HSE06 on r2SCAN geometries run on melt-quenched amorphous InGaZnO4 (quench rate 3 K/ps), O atom (neighbours Ga at 1.86 Å (which has 4 O), Zn at 2.00 Å (5 O), Zn at 2.09 Å (4 O), In at 2.11 Å (5 O); 3.54 Å from the defect) at interstitial H (charge -1; as H on metal; nearest metals Zn at 1.8 Å, In at 1.9 Å, Zn at 2.5 Å, In at 3.4 Å and Zn at 3.5 Å) (remark: such values missed their lab check; a learned potential made the glass; usually not the lowest form at this charge; includes a lasting rearrangement of the glass) finished: C_Q(¹⁷O) = -2.48 MHz, quadrupolar asymmetry parameter ηQ = 0.60